Calculated properties

1. ZrW3O8 (space group P1): HSE06 hybrid DFT (remark: doubtful: it includes the strain energy of another functional's geometry) energy of mixing from ZrO2 and WO2 in the P21/c structure 80.58 meV/atom
2. O8 W1 Zr3 (space group P1, triclinic): rSCAN (remark: doubtful: it includes the strain energy of another functional's geometry) energy of mixing from ZrO2 and WO2 in the P21/c structure 77.67 meV/atom